1. BeCdSnO4 in P-421m: PBEsol formation energy -1.62 eV atom⁻¹
2. SnZnSe2 in P4/mmm: r2SCAN density of states within about 0.2 eV of the Fermi energy 0.201 states/eV per atom, mean Fermi velocity ⟨vF⟩ 8.744 10⁵ m/s